Relaxed structures from a DFT study of W on Si's site at the Frank partial of interstitial type in Si (Fd-3m)

They can include metastable forms and reference structures, such as a clean host or a free molecule. Learned potentials proposed many of the starting structures, and made any amorphous part.

The defect in the dipole's cell (Si623W), relaxed in r2SCAN:
624
Lattice="20.0514 -20.3168 -0.0005 20.2121 20.3168 -0.0013 0 0 15.3992" pbc="T T T"
Si 25.36 -12.378 0.019
Si 18.641 -9.78 0.022
Si 14.112 -9.186 0.012
Si 20.893 -9.015 0.037
Si 14.133 -6.789 0.046
Si 25.554 6.785 0.031
Si 18.789 9.031 0.032
Si 25.573 9.177 -0.001
Si 21.04 9.773 0.014
Si 14.332 12.42 0.012
Si 25.381 -10.03 0.051
Si 27.665 -9.487 0.087
Si 27.672 -7.095 0.093
Si 20.928 -6.66 0.069
Si 29.932 -6.486 0.095
Si 23.212 -5.957 0.082
Si 16.366 -5.909 0.066
Si 29.955 -4.061 0.112
Si 23.271 -3.578 0.11
Si 16.382 -3.526 0.113
Si 25.571 -2.859 0.124
Si 11.8 -2.819 0.122
Si 18.661 -2.741 0.116
Si 21.032 2.752 0.111
Si 27.879 2.861 0.127
Si 23.309 3.532 0.097
Si 16.445 3.608 0.13
Si 23.32 5.912 0.055
Si 16.487 5.986 0.091
Si 9.774 6.572 0.126
Si 18.765 6.678 0.069
Si 12.037 7.158 0.109
Si 12.034 9.544 0.088
Si 14.318 10.075 0.05
Si 18.716 -0.368 0.177
Si 25.659 -0.443 0.194
Si 20.994 0.378 0.166
Si 14.16 2.897 0.161
Si 9.756 4.173 0.175
Si 27.976 0.377 0.3
Si 14.174 0.473 0.274
Si 11.914 -0.297 0.426
Si 8.308 -1.343 1.483
Si 6.021 -1.139 1.61
Si 33.818 -1.1 1.707
Si 5.955 1.124 1.667
Si 31.528 1.494 1.685
Si 22.092 18.35 1.744
Si 19.772 -19.151 1.787
Si 6.389 -4.773 1.846
Si 8.508 -3.643 1.846
Si 35.916 -1.932 1.786
Si 3.845 1.956 1.752
Si 37.844 1.981 1.8
Si 33.329 4.768 1.85
Si 22.131 16.008 1.84
Si 19.942 19.154 1.763
Si 24.117 -16.06 1.881
Si 17.545 -16.003 1.857
Si 19.743 -15.209 1.867
Si 13.1 -13.226 1.887
Si 26.441 -13.243 1.943
Si 19.75 -12.878 1.908
Si 15.27 -12.242 1.902
Si 21.985 -12.144 1.923
Si 15.277 -9.885 1.933
Si 10.808 -9.596 1.899
Si 17.503 -9.024 1.95
Si 10.857 -7.214 1.893
Si 33.341 -4.695 1.891
Si 35.64 -4.226 1.883
Si 33.798 1.165 1.881
Si 31.193 3.747 1.911
Si 6.361 4.746 1.903
Si 28.83 7.201 1.892
Si 22.188 9.032 1.941
Si 28.882 9.58 1.893
Si 17.674 9.842 1.947
Si 24.418 9.887 1.922
Si 17.693 12.184 1.903
Si 24.429 12.244 1.888
Si 19.936 12.885 1.897
Si 26.614 13.217 1.87
Si 13.254 13.291 1.931
Si 19.936 15.213 1.859
Si 28.74 -10.42 2.016
Si 22.01 -9.807 1.959
Si 24.286 -9.172 1.977
Si 31.001 -7.455 2.008
Si 24.314 -6.807 2.005
Si 17.523 -6.661 1.985
Si 26.595 -6.18 2.024
Si 12.977 -6.046 1.974
Si 19.786 -5.881 1.997
Si 26.641 -3.772 2.049
Si 12.967 -3.605 2.035
Si 19.823 -3.516 2.032
Si 22.117 -2.781 2.038
Si 15.227 -2.742 2.044
Si 24.459 2.754 2.032
Si 19.876 3.533 2.032
Si 26.701 3.624 2.031
Si 19.906 5.898 1.995
Si 26.703 6.053 1.967
Si 13.101 6.217 2.037
Si 22.17 6.67 1.976
Si 15.381 6.837 2.011
Si 8.692 7.513 2.033
Si 15.403 9.202 1.975
Si 10.952 10.474 2.011
Si 28.918 -3.114 2.09
Si 22.173 -0.404 2.075
Si 17.571 0.422 2.108
Si 24.463 0.356 2.097
Si 17.589 2.8 2.055
Si 10.788 3.161 2.135
Si 13.065 3.806 2.076
Si 15.305 -0.344 2.168
Si 28.874 -0.671 2.35
Si 10.874 0.72 2.427
Si 8.825 -0.068 3.346
Si 30.891 0.064 3.361
Si 5.042 -1.93 3.556
Si 32.562 -1.596 3.582
Si 7.147 1.596 3.591
Si 20.779 -18.346 3.717
Si 2.888 -1.16 3.661
Si 36.893 -1.15 3.717
Si 2.862 1.153 3.686
Si 36.892 1.158 3.731
Si 18.97 18.346 3.711
Si 20.824 -16.004 3.791
Si 23.041 -15.263 3.807
Si 16.473 -15.225 3.796
Si 16.435 -12.907 3.829
Si 23.074 -12.949 3.847
Si 18.646 -12.101 3.84
Si 11.956 -10.253 3.826
Si 9.711 -6.56 3.812
Si 5.186 -4.22 3.762
Si 9.731 -4.165 3.794
Si 32.251 -3.874 3.822
Si 34.767 1.959 3.765
Si 7.44 3.883 3.825
Si 29.94 4.197 3.833
Si 34.52 4.238 3.793
Si 29.969 6.573 3.823
Si 32.123 7.698 3.812
Si 27.738 10.241 3.822
Si 21.047 12.113 3.825
Si 27.783 12.605 3.8
Si 23.26 12.921 3.808
Si 16.614 12.966 3.84
Si 23.228 15.241 3.77
Si 16.649 15.277 3.806
Si 18.869 16.007 3.786
Si 25.354 -12.388 3.869
Si 25.369 -10.044 3.9
Si 18.65 -9.761 3.874
Si 27.654 -9.51 3.938
Si 14.115 -9.18 3.861
Si 20.897 -9.009 3.888
Si 27.652 -7.128 3.946
Si 14.134 -6.786 3.895
Si 20.923 -6.658 3.92
Si 23.202 -5.966 3.933
Si 16.369 -5.907 3.914
Si 23.3 3.532 3.949
Si 23.317 5.913 3.905
Si 16.486 5.987 3.939
Si 18.763 6.681 3.915
Si 25.549 6.793 3.887
Si 18.787 9.035 3.877
Si 25.572 9.183 3.853
Si 12.031 9.54 3.934
Si 21.039 9.773 3.862
Si 14.316 10.07 3.897
Si 14.333 12.415 3.859
Si 29.915 -6.542 3.953
Si 29.935 -4.145 3.984
Si 23.248 -3.589 3.964
Si 16.384 -3.524 3.96
Si 25.534 -2.878 3.982
Si 11.8 -2.823 3.972
Si 18.664 -2.74 3.961
Si 18.723 -0.367 4.015
Si 21.005 0.379 3.997
Si 21.026 2.754 3.961
Si 27.882 2.838 3.954
Si 14.159 2.897 4.009
Si 16.444 3.609 3.977
Si 9.753 4.17 4.025
Si 9.771 6.57 3.974
Si 12.035 7.155 3.957
Si 25.535 -0.455 4.078
Si 14.173 0.472 4.121
Si 27.794 0.318 4.198
Si 11.914 -0.299 4.274
Si 8.305 -1.344 5.333
Si 31.397 1.352 5.325
Si 6.017 -1.139 5.461
Si 33.745 -1.125 5.523
Si 5.953 1.123 5.528
Si 19.788 -19.152 5.649
Si 35.856 -1.951 5.618
Si 33.676 1.135 5.561
Si 3.841 1.953 5.621
Si 22.112 18.347 5.604
Si 19.97 19.155 5.631
Si 24.109 -16.063 5.732
Si 17.564 -15.994 5.717
Si 19.757 -15.205 5.726
Si 13.076 -13.219 5.743
Si 10.861 -7.218 5.749
Si 6.387 -4.773 5.698
Si 35.625 -4.248 5.727
Si 8.507 -3.643 5.695
Si 37.866 1.985 5.652
Si 31.182 3.644 5.708
Si 33.3 4.776 5.721
Si 24.425 12.25 5.739
Si 19.939 12.883 5.749
Si 26.613 13.217 5.722
Si 19.945 15.212 5.713
Si 22.139 16.005 5.694
Si 26.435 -13.25 5.795
Si 19.753 -12.875 5.762
Si 15.259 -12.242 5.756
Si 21.986 -12.146 5.777
Si 15.27 -9.886 5.787
Si 22.006 -9.811 5.811
Si 10.814 -9.602 5.759
Si 24.281 -9.182 5.828
Si 17.498 -9.027 5.802
Si 17.516 -6.664 5.837
Si 12.979 -6.048 5.827
Si 19.777 -5.886 5.849
Si 33.328 -4.734 5.75
Si 6.354 4.741 5.753
Si 19.901 5.904 5.845
Si 26.705 6.05 5.814
Si 22.165 6.673 5.825
Si 28.825 7.218 5.755
Si 22.185 9.035 5.791
Si 15.402 9.203 5.827
Si 28.88 9.591 5.753
Si 17.679 9.826 5.806
Si 24.413 9.894 5.772
Si 17.703 12.16 5.769
Si 13.249 13.26 5.788
Si 28.734 -10.435 5.868
Si 30.995 -7.487 5.864
Si 24.302 -6.819 5.856
Si 26.581 -6.2 5.874
Si 26.616 -3.794 5.898
Si 12.969 -3.606 5.886
Si 19.809 -3.521 5.884
Si 28.893 -3.15 5.939
Si 22.095 -2.788 5.891
Si 15.229 -2.743 5.894
Si 22.118 -0.41 5.938
Si 17.584 2.801 5.904
Si 24.452 2.751 5.878
Si 19.867 3.537 5.88
Si 26.711 3.612 5.868
Si 13.066 3.806 5.925
Si 13.101 6.217 5.887
Si 15.38 6.838 5.862
Si 8.688 7.502 5.885
Si 10.948 10.451 5.864
Si 15.306 -0.344 6.014
Si 17.573 0.421 5.951
Si 24.38 0.353 5.97
Si 10.789 3.16 5.984
Si 28.805 -0.711 6.199
Si 10.88 0.718 6.276
Si 30.843 0.063 7.149
Si 8.833 -0.071 7.194
Si 5.048 -1.929 7.413
Si 32.516 -1.606 7.418
Si 7.161 1.595 7.442
Si 2.896 -1.159 7.522
Si 36.856 -1.15 7.537
Si 36.815 1.159 7.533
Si 34.665 1.932 7.476
Si 18.942 18.35 7.55
Si 20.752 -18.35 7.594
Si 16.456 -15.24 7.646
Si 5.185 -4.22 7.615
Si 9.732 -4.164 7.644
Si 2.843 1.153 7.554
Si 34.501 4.215 7.641
Si 23.226 15.242 7.628
Si 18.866 16.01 7.631
Si 20.822 -16.008 7.652
Si 23.039 -15.267 7.663
Si 23.069 -12.954 7.701
Si 16.424 -12.92 7.678
Si 25.349 -12.394 7.722
Si 18.636 -12.11 7.691
Si 11.958 -10.269 7.691
Si 18.642 -9.77 7.725
Si 14.113 -9.188 7.719
Si 20.89 -9.017 7.739
Si 9.711 -6.558 7.662
Si 32.233 -3.885 7.667
Si 7.442 3.884 7.674
Si 29.95 4.15 7.651
Si 29.978 6.54 7.661
Si 25.545 6.796 7.73
Si 32.124 7.676 7.682
Si 18.787 9.035 7.74
Si 25.569 9.185 7.699
Si 21.039 9.773 7.715
Si 27.734 10.246 7.676
Si 21.047 12.112 7.679
Si 14.332 12.413 7.719
Si 27.782 12.609 7.654
Si 23.26 12.921 7.663
Si 16.613 12.966 7.692
Si 16.649 15.277 7.652
Si 25.364 -10.052 7.752
Si 27.648 -9.521 7.789
Si 27.642 -7.142 7.797
Si 14.133 -6.791 7.751
Si 20.914 -6.666 7.772
Si 29.907 -6.562 7.801
Si 23.191 -5.977 7.785
Si 16.366 -5.911 7.769
Si 29.918 -4.173 7.828
Si 23.231 -3.6 7.814
Si 16.38 -3.528 7.814
Si 25.514 -2.895 7.831
Si 11.802 -2.821 7.822
Si 18.657 -2.743 7.816
Si 21.016 2.754 7.806
Si 27.87 2.822 7.798
Si 23.289 3.536 7.79
Si 16.445 3.609 7.829
Si 23.312 5.916 7.752
Si 16.486 5.988 7.791
Si 9.772 6.569 7.826
Si 18.763 6.681 7.772
Si 12.036 7.153 7.81
Si 12.033 9.536 7.789
Si 14.316 10.069 7.753
Si 25.486 -0.471 7.919
Si 18.701 -0.369 7.872
Si 20.97 0.38 7.856
Si 14.161 2.897 7.86
Si 9.755 4.171 7.875
Si 27.734 0.294 8.029
Si 14.179 0.472 7.971
Si 11.919 -0.298 8.124
Si 31.346 1.324 9.122
Si 8.315 -1.343 9.183
Si 6.028 -1.139 9.313
Si 33.722 -1.132 9.342
Si 33.629 1.126 9.324
Si 5.965 1.123 9.374
Si 19.698 -19.151 9.506
Si 6.389 -4.772 9.549
Si 8.509 -3.643 9.545
Si 35.847 -1.928 9.459
Si 3.857 1.956 9.466
Si 37.742 1.963 9.501
Si 22.127 16.01 9.546
Si 22.091 18.352 9.45
Si 19.941 19.156 9.475
Si 24.118 -16.06 9.583
Si 17.532 -16.019 9.569
Si 19.732 -15.221 9.58
Si 26.44 -13.246 9.646
Si 19.736 -12.891 9.615
Si 15.251 -12.27 9.611
Si 21.972 -12.157 9.629
Si 15.266 -9.906 9.641
Si 10.809 -9.602 9.61
Si 10.857 -7.217 9.6
Si 33.336 -4.704 9.602
Si 35.631 -4.228 9.565
Si 31.159 3.604 9.554
Si 6.362 4.744 9.604
Si 33.297 4.686 9.606
Si 33.297 7.03 9.605
Si 28.831 7.194 9.594
Si 22.187 9.032 9.642
Si 28.881 9.574 9.598
Si 24.415 9.889 9.624
Si 17.692 12.184 9.634
Si 24.428 12.245 9.59
Si 19.935 12.887 9.6
Si 26.613 13.219 9.573
Si 13.249 13.285 9.642
Si 19.932 15.215 9.565
Si 28.738 -10.427 9.721
Si 21.995 -9.823 9.662
Si 24.27 -9.194 9.68
Si 17.492 -9.038 9.655
Si 31 -7.475 9.718
Si 24.288 -6.835 9.707
Si 17.513 -6.673 9.69
Si 26.563 -6.222 9.725
Si 12.976 -6.048 9.678
Si 19.774 -5.891 9.702
Si 26.586 -3.829 9.746
Si 12.968 -3.606 9.738
Si 19.808 -3.525 9.737
Si 22.094 -2.79 9.746
Si 15.227 -2.743 9.747
Si 24.436 2.752 9.715
Si 19.874 3.533 9.735
Si 26.683 3.624 9.693
Si 19.905 5.898 9.698
Si 26.698 6.053 9.653
Si 13.102 6.217 9.739
Si 22.167 6.671 9.678
Si 15.382 6.838 9.714
Si 8.692 7.508 9.737
Si 15.402 9.204 9.682
Si 17.674 9.843 9.664
Si 10.953 10.461 9.717
Si 28.85 -3.199 9.77
Si 22.1 -0.411 9.787
Si 17.571 0.421 9.812
Si 24.354 0.357 9.81
Si 17.588 2.8 9.757
Si 10.79 3.161 9.835
Si 13.067 3.807 9.777
Si 15.305 -0.344 9.871
Si 28.711 -0.788 9.977
Si 10.882 0.72 10.126
Si 30.774 -0.129 10.813
Si 8.836 -0.071 11.046
Si 5.046 -1.929 11.256
Si 32.601 -1.519 11.328
Si 7.164 1.596 11.292
Si 20.754 -18.349 11.409
Si 2.892 -1.16 11.361
Si 36.859 -1.155 11.392
Si 36.683 1.139 11.404
Si 2.844 1.153 11.383
Si 34.415 1.662 11.424
Si 18.941 18.343 11.404
Si 20.829 -16.007 11.493
Si 16.406 -15.327 11.515
Si 23.045 -15.262 11.509
Si 16.39 -12.987 11.532
Si 23.076 -12.948 11.548
Si 18.608 -12.144 11.544
Si 11.96 -10.269 11.536
Si 9.707 -6.554 11.511
Si 5.184 -4.219 11.463
Si 9.731 -4.162 11.493
Si 32.288 -3.809 11.528
Si 7.445 3.885 11.525
Si 34.462 4.006 11.532
Si 29.932 4.132 11.489
Si 29.983 6.527 11.509
Si 32.116 7.673 11.514
Si 27.736 10.239 11.522
Si 21.047 12.112 11.526
Si 27.783 12.604 11.501
Si 23.26 12.92 11.51
Si 23.227 15.242 11.472
Si 16.614 15.341 11.532
Si 18.854 16.009 11.487
Si 25.357 -12.383 11.572
Si 25.376 -10.037 11.603
Si 18.63 -9.794 11.576
Si 27.661 -9.498 11.642
Si 14.112 -9.188 11.565
Si 20.881 -9.028 11.591
Si 27.666 -7.11 11.648
Si 14.133 -6.791 11.599
Si 20.913 -6.673 11.624
Si 23.193 -5.975 11.636
Si 16.365 -5.911 11.618
Si 27.847 2.836 11.605
Si 23.305 3.531 11.649
Si 23.318 5.912 11.605
Si 16.487 5.986 11.642
Si 18.764 6.678 11.62
Si 25.551 6.787 11.583
Si 18.789 9.031 11.585
Si 25.572 9.178 11.551
Si 12.034 9.543 11.641
Si 21.04 9.773 11.564
Si 14.317 10.078 11.603
Si 14.33 12.425 11.569
Si 16.6 13.014 11.558
Si 29.931 -6.515 11.65
Si 29.968 -4.107 11.671
Si 23.239 -3.598 11.668
Si 16.381 -3.527 11.664
Si 25.525 -2.881 11.678
Si 11.8 -2.82 11.672
Si 18.659 -2.742 11.668
Si 25.474 -0.462 11.746
Si 18.712 -0.368 11.73
Si 20.989 0.378 11.722
Si 21.028 2.752 11.663
Si 14.16 2.897 11.711
Si 16.445 3.608 11.68
Si 9.757 4.173 11.726
Si 9.775 6.572 11.676
Si 12.038 7.157 11.661
Si 27.706 0.335 11.813
Si 14.176 0.473 11.824
Si 11.917 -0.297 11.976
Si 30.82 1.088 12.808
Si 8.309 -1.344 13.032
Si 6.021 -1.138 13.16
Si 33.684 -0.509 13.175
Si 5.958 1.124 13.219
Si 19.724 -19.152 13.319
Si 35.69 -1.731 13.296
Si 37.773 1.949 13.302
Si 3.847 1.956 13.305
Si 22.102 18.348 13.295
Si 19.957 19.156 13.313
Si 24.117 -16.06 13.43
Si 17.564 -16.034 13.411
Si 19.753 -15.215 13.423
Si 10.856 -7.214 13.445
Si 6.388 -4.773 13.396
Si 35.569 -4.08 13.423
Si 8.507 -3.642 13.395
Si 30.955 3.374 13.426
Si 33.235 4.677 13.411
Si 33.257 7.035 13.447
Si 28.833 7.196 13.437
Si 28.882 9.575 13.445
Si 24.428 12.245 13.438
Si 19.937 12.884 13.447
Si 26.613 13.218 13.42
Si 19.938 15.212 13.409
Si 22.132 16.007 13.392
Si 26.442 -13.244 13.494
Si 19.75 -12.884 13.459
Si 15.237 -12.286 13.457
Si 21.987 -12.14 13.475
Si 15.259 -9.914 13.486
Si 22.018 -9.801 13.51
Si 10.807 -9.597 13.451
Si 24.298 -9.155 13.528
Si 17.487 -9.044 13.502
Si 17.513 -6.675 13.538
Si 12.976 -6.045 13.525
Si 33.32 -4.696 13.455
W 33.138 2.048 13.467
Si 6.362 4.745 13.453
Si 19.906 5.898 13.547
Si 26.709 6.04 13.507
Si 22.169 6.67 13.527
Si 22.188 9.032 13.491
Si 15.403 9.203 13.528
Si 17.675 9.837 13.506
Si 24.416 9.888 13.472
Si 17.696 12.176 13.468
Si 13.249 13.291 13.492
Si 28.741 -10.422 13.569
Si 31 -7.459 13.566
Si 24.337 -6.782 13.554
Si 26.628 -6.134 13.57
Si 19.775 -5.891 13.551
Si 26.704 -3.699 13.588
Si 12.967 -3.604 13.586
Si 19.813 -3.524 13.587
Si 29.008 -2.978 13.593
Si 22.103 -2.787 13.597
Si 15.227 -2.742 13.596
Si 24.468 2.749 13.578
Si 17.589 2.8 13.607
Si 19.875 3.533 13.585
Si 26.727 3.604 13.559
Si 13.067 3.807 13.626
Si 13.102 6.217 13.588
Si 15.381 6.838 13.563
Si 8.693 7.512 13.585
Si 10.953 10.472 13.566
Si 22.143 -0.41 13.652
Si 29.04 -0.407 13.704
Si 15.305 -0.344 13.721
Si 17.571 0.421 13.662
Si 24.419 0.352 13.686
Si 10.79 3.161 13.685
Si 10.878 0.72 13.976
Si 8.831 -0.07 14.894
Si 31.772 0.574 14.98
Si 5.044 -1.929 15.107
Si 32.733 -1.527 15.099
Si 7.158 1.596 15.138
Si 20.75 -18.348 15.247
Si 2.89 -1.159 15.211
Si 36.864 -1.16 15.219
Si 2.841 1.154 15.226
Si 18.946 18.338 15.231
Si 20.831 -16.006 15.343
Si 16.422 -15.301 15.319
Si 5.184 -4.22 15.312
Si 9.73 -4.161 15.342
Si 36.881 1.136 15.266
Si 34.694 1.746 15.289
Si 34.474 4.06 15.317
Si 27.783 12.605 15.349
Si 23.227 15.241 15.321
Si 16.619 15.34 15.321
Si 18.86 16.005 15.328
Si 23.048 -15.26 15.358
Si 16.407 -12.965 15.372
Si 23.08 -12.945 15.396
Si 18.624 -12.129 15.385
Si 11.956 -10.262 15.374
Si 9.707 -6.554 15.359
Si 32.269 -3.79 15.366
Si 7.444 3.884 15.374
Si 29.931 4.142 15.395
Si 29.974 6.531 15.355
Si 32.11 7.682 15.375
Si 27.736 10.241 15.369
Si 21.048 12.112 15.376
Si 23.261 12.92 15.36
Si 16.601 13.012 15.372
